Simulation summary

With r²SCAN-D4/SMD//B3LYP-D4, we obtain for the aqueous cleavage of the Si-O bond of Si(OH)2F-OSi(OH)3 (a cluster model of SiO2) by HF with H3PO4 (3 further explicit waters, etchant at 1 mol/L, its parts already together, associative path) (remark: this method missed its lab check) a Gibbs free energy of association of the separated reactants into the reactant complex at 25 °C of 5.5 kJ/mol, a free energy of TS1 (Si–F formation with H transfer) relative to the isolated reactants at 25 °C of 31.8 kJ/mol, a G<sub>rel</sub> of the 1st intermediate (adduct, T = 25 °C, referenced to separated reactants) of 12.3 kJ/mol, a Gibbs free energy of the second transition state (H transfer) relative to the separated reactants at 25 °C of 30.4 kJ/mol, a Gibbs free energy of the second intermediate (adduct) relative to the separated reactants at 25 °C of 28.5 kJ/mol and a Gibbs free energy of the product complex relative to the separated reactants at 25 °C of 3.3 kJ/mol.

Calculations on a surface Hf atom (bonded to 6 O, and to S of the adsorbate; 3.3 Å below the adsorbate-free surface's top heavy atom) beside intact adsorbed MeSH on amorphous HfO<sub>2</sub> surface at a coverage of 6.7 OH per nm² (adsorbed at an areal density of 0.84/nm²) with PBEsol ΔSCF on r²SCAN+rVV10 geometries (remark: its lab check passed, but had no case like this; one small patch, and a learned potential made the glass; its calibration, in a metal, may not carry over; less sure for a transition metal in a compound) yield a Hf 4f7/2 core-level binding energy (CLBE, from the surface's pre-adsorption vacuum level, aligned to one measured peak) of 20.37 eV.

With transition-state theory on optB88-vdW//r²SCAN+rVV10, we obtain for bis(acetylacetonato)dicarbonylruthenium adsorbed on clean Ru(0001) (in-plane cell area 1.57 nm², pressure of the gas 10 Pa) (remark: not checked against measurements; the adsorbed molecule has a nearly broken bond) a lg θ<sub>eq</sub> for molecular adsorption at 250 °C, with no reactions considered of 0.0.

Calculations on a Si atom (in Cl2HSi; bonded to H and 2 Cl, and to Ge of the surface) of reacted SiHCl3 (split into Cl2HSi (on Ge) and Cl (on Ge)) on bare Ge(100), with buckled dimers (p(2×2)) (coverage 0.78 per nm²) with r²SCAN+rVV10 (remark: other products may be lower) yield a d_Si-H of 1.48 Å, a shortest Si–Cl bond length of 2.06 Å, a longest Si-Cl bond distance of 2.07 Å, a Si–Ge bond length to the surface of 2.36 Å and a z − z(top heavy atom of the adsorbate-free surface) of 1.7 Å.

Calculations on the gas-phase electron-impact dissociative ionization Co(SiH<sub>3</sub>)(CO)<sub>3</sub> + e⁻ → SiH<sub>3</sub>⁺ + Co(CO)<sub>3</sub> + 2e⁻ with PBE0-D3(BJ)//ωB97X-D3(BJ) (remark: not checked against measurements; the double hybrid and the other functionals disagree) yield a thermochemical onset at 0 K of 10.18 eV.

With PBE0-D3(BJ), we obtain for the gas-phase reaction cyclo[C(CH2CH3)(SiH3)CHCHCHCH] → cyclo[CH(CH2CH3)CHCHCHCH] + SiH2 (remark: the same calculation in ωB97M-V missed its lab check on main-group barriers) an activation enthalpy of an individual reaction step at 298 K of 265.1 kJ/mol and a one-step entropy of activation (298 K, 1 bar) of 13 J/(mol K).

Calculations on Rh<sub>5</sub>Si<sub>3</sub> (space group Pbam) (structure optimized with r2SCAN, axes chosen so that b > a > c) with LAK + Boltzmann transport with a constant mean free path (remark: the same calculation in r2SCAN missed its lab check) yield an ordinary Hall coefficient R<sub>0</sub> at 295 K in a weak field parallel to a (negative for electron-like carriers) of 2.29 ×10⁻¹⁰ m³/C, an ordinary low-field Hall coefficient R<sub>H</sub> for B ∥ b at 295 K (negative for electrons) of 2.76 ×10⁻¹⁰ m³/C, an ordinary part of the weak-field Hall coefficient at 295 K for H//c (R<sub>H</sub> < 0 if electron-like) of 0.230 ×10⁻¹⁰ m³/C and a directionally averaged low-field Hall coefficient R<sub>0</sub> at T = 295 K of 1.76 ×10⁻¹⁰ m³/C.

Calculations on an isolated pair of neutral C and Pt atoms (lowest electronic state found, relative to the separate atoms) with scalar-relativistic ωB97M-V (remark: not checked against measurements; lacks spin-orbit coupling, which matters here) yield an interaction energy at a separation of 1.4 Å of -3.130 eV and an interaction energy at a separation of 1.5 Å of -5.011 eV.

Calculations on the etch step (*Si)3Si(CH3) + HF(g) + HF(g) → (*Si)2SiF(CH3) + *SiH + HF(g) (HF breaking the Si-Si back bond, with a second HF as the proton's relay) on CH<sub>3</sub>-terminated Si(111) (one CH<sub>3</sub> per top-layer Si) (simulation cell of 1.15 nm²) with HSE06-D3(BJ)//r²SCAN+rVV10 with a ωB97M-V cluster correction (remark: r2SCAN+rVV10 missed its lab check on barriers) yield an E<sub>a</sub> (from the adsorbed state) of 1.88 eV, a barrier height relative to the separated reactants of 1.43 eV, an energy barrier for the back reaction from the adsorbed product complex of 1.62 eV and a max(E<sub>later</sub> − E<sub>earlier</sub>) over all pairs of states on the reaction pathway, desorption included of 1.98 eV.

With harmonic transition-state theory on RPBE//rev-vdW-DF2, we obtain for the surface reaction SiH<sub>2</sub>Cl<sub>2</sub>* → SiHCl<sub>2</sub>* + H* on the Ni-terminated δ-Ni<sub>2</sub>Si(100) surface (axes b < a < c) (remark: it probably has a faster way to split) a base-10 logarithm of the forward reaction rate constant in s⁻¹ at 200 °C of 12.3, a base-10 logarithm of the forward reaction rate constant in s⁻¹ at 300 °C of 12.4, a base-10 logarithm of the forward reaction rate constant in s⁻¹ at 400 °C of 12.5, a log10 of the reverse rate constant in s⁻¹ at 300 °C, per site at unit coverages of 11.8 and a log10 γ at 300 °C, γ = reaction probability per gas-surface collision of 0.0.

With transition-state theory on optB88-vdW//r²SCAN+rVV10 (no better than guessing on published processes), we obtain for the initial uptake of (cyclopentadienyl)tris(dimethylamido)hafnium after the inhibitor 1,2,4-triazole (100 Pa; a layer with a one-molecule gap in each cell wherever it stays) on clean tungsten (110) versus OH-terminated amorphous SiO<sub>2</sub> (4.1 OH/nm²) (p<sub>precursor</sub> = 10 Pa) (remark: r2SCAN+rVV10 missed its lab check on sticking probabilities; first steps on ideal surfaces, not a film's selectivity; one patch of a glass that a learned potential made; the slab has a lower form; this approach missed its lab check on selectivity; uptake on W(110) may be too high) a log10 of the uptake rate ratio of W(110) to SiO<sub>2</sub> at 150 °C of 0.0 and a log10 of the uptake rate ratio of W(110) to SiO<sub>2</sub> at 250 °C of 0.0.

With rev-vdW-DF2, we obtain for O-adsorbed PtSi(011) (Si termination, axis order b < a < c) (in-plane cell area 1.58 nm²) (remark: not checked against measurements; the surface itself rearranges; lies above a mixture of thinner and denser layers in rev-vdW-DF2; may be far too high, as forms that rebuild the surface were set aside) an E<sub>f</sub> per adsorbate at 10.1 nm⁻² (average, referenced to O<sub>2</sub>(g)) of -2.80 eV.